{"compound": "Ir2Se3Te", "space_group": "P3m1", "method": "PET-OMAD-S (machine-learned potential)", "remark": "doubtful: it includes the strain energy of another functional's geometry", "formation energy [eV per atom]": 0.0}
{"compound": "tetragonal barium ruthenium phosphide (BaRu2P2)", "space_group": "I4/mmm", "method": "r2SCAN", "remark": "doubtful: it includes the strain energy of another functional's geometry", "formation energy [eV per atom]": -1.1}
{"compound": "Pb3Si5", "space_group": "Amm2", "method": "PBE", "remark": "doubtful: it includes the strain energy of another functional's geometry", "formation energy [eV per atom]": 0.4}
{"compound": "monoclinic ZrGeO4", "space_group": "P2_1", "method": "PBE", "formation energy [eV per atom]": -2.4}
{"compound": "monoclinic barium strontium titanium oxide (BaSrTi2O6)", "space_group": "Cm", "method": "PBE", "formation energy [eV per atom]": -3.1}
{"compound": "HfVO4", "space_group": "P-4m2", "method": "revTPSS", "remark": "doubtful: it includes the strain energy of another functional's geometry", "formation energy [eV per atom]": -2.8}
{"compound": "orthorhombic tantalum niobium nitride (TaNbN2)", "space_group": "Imm2", "method": "SevenNet-0+D3(BJ) (machine-learned potential)", "formation energy [eV per atom]": -1.1}
{"compound": "cubic tin oxide (SnO)", "space_group": "Fm-3m", "method": "rSCAN", "remark": "doubtful: it includes the strain energy of another functional's geometry", "formation energy [eV per atom]": -0.8, "measured": "SnO (P4/nmm): formation enthalpy -280.7 kJ/mol (298 K)"}
{"compound": "hexagonal W2S3Se", "space_group": "P-6m2", "method": "PBE+D3(BJ)", "formation energy [eV per atom]": -0.8}
{"compound": "orthorhombic lead hafnium tin sulfide (Pb3HfSn2S9)", "space_group": "Cmmm", "method": "PBEsol", "formation energy [eV per atom]": -0.4}
{"compound": "rhombohedral gallium indium oxide (GaInO3)", "space_group": "R-3c", "method": "PBEsol", "formation energy [eV per atom]": -1.7}
{"compound": "orthorhombic gadolinium scandium oxide (GdScO3)", "space_group": "Pmm2", "method": "PBE", "formation energy [eV per atom]": -3.2}
{"compound": "orthorhombic TaNb3As2N2", "space_group": "Pmm2", "method": "LDA", "formation energy [eV per atom]": -0.9}
{"compound": "trigonal cobalt palladium germanide (CoPdGe)", "space_group": "P3m1", "method": "MACE-MPA-0 (machine-learned potential)", "formation energy [eV per atom]": 0.0}
{"compound": "baddeleyite-type TiO2", "space_group": "P21/c", "method": "RPBE", "remark": "doubtful: it includes the strain energy of another functional's geometry", "formation energy [eV per atom]": -2.9, "measured": "TiO2 (TiO2 type): formation enthalpy -945 kJ/mol"}
{"compound": "trigonal AlB5N4P2", "space_group": "P3m1", "method": "PBE+D3(BJ)", "formation energy [eV per atom]": -0.2}
{"compound": "SiWN2", "space_group": "P3m1", "method": "PBE", "formation energy [eV per atom]": -0.6}
{"compound": "tetragonal Ru2Ni2Cu3Al7 intermetallic", "space_group": "P4mm", "method": "PET-OMat-S (machine-learned potential)", "formation energy [eV per atom]": -0.5}
{"compound": "Pt3PdGeSi3", "space_group": "Pm", "method": "r2SCAN", "remark": "doubtful: it includes the strain energy of another functional's geometry", "formation energy [eV per atom]": -0.6}
{"compound": "HfZrTiS6", "space_group": "R3", "method": "LDA", "remark": "doubtful: it includes the strain energy of another functional's geometry", "formation energy [eV per atom]": -1.6}
{"compound": "rhombohedral ReSSe", "space_group": "R3m", "method": "LDA", "formation energy [eV per atom]": -0.3}
{"compound": "Li2Zn", "space_group": "P6/mmm", "method": "PET-OMat-S (machine-learned potential)", "formation energy [eV per atom]": -0.1}
{"compound": "Ni6SbS2", "space_group": "I4mm", "method": "r2SCAN", "remark": "doubtful: it includes the strain energy of another functional's geometry", "formation energy [eV per atom]": -0.2}
{"compound": "cubic Li2PtGa intermetallic", "space_group": "F-43m", "method": "LDA", "formation energy [eV per atom]": -0.7}
{"compound": "cubic silver osmium calcium oxide (AgOsCa2O6)", "space_group": "Fm-3m", "method": "WC", "formation energy [eV per atom]": -1.6}
{"compound": "HfNbN2", "space_group": "P-6m2", "method": "PET-OMat-S (machine-learned potential)", "formation energy [eV per atom]": -1.4}
{"compound": "trigonal W3VSSe7", "space_group": "P3m1", "method": "PET-OMat-S (machine-learned potential)", "remark": "doubtful: it includes the strain energy of another functional's geometry", "formation energy [eV per atom]": -0.6}
{"compound": "orthorhombic tantalum zirconium vanadium silicide (TaZrV2Si4)", "space_group": "Pmm2", "method": "PET-OMat-S (machine-learned potential)", "formation energy [eV per atom]": -0.3}
{"compound": "hexagonal hafnium titanium nitride (HfTiN2)", "space_group": "P-6m2", "method": "PBEsol", "remark": "doubtful: it includes the strain energy of another functional's geometry", "formation energy [eV per atom]": -2.1}
{"compound": "cubic ScN", "method": "vdW-DF", "remark": "doubtful: it includes the strain energy of another functional's geometry", "formation energy [eV per atom]": -2.2, "measured": "formation enthalpy -68 kcal/mol, or -1.47 eV/atom (298 K)"}
{"compound": "orthorhombic lead titanium tin oxide (Pb2TiSnO6)", "space_group": "Pmm2", "method": "PBEsol", "formation energy [eV per atom]": -1.9}
{"compound": "Ni4AuCuSn2", "space_group": "Amm2", "method": "LDA", "remark": "doubtful: it relaxed to a cell whose proportions differ from the given one's by over 8%", "formation energy [eV per atom]": -0.1}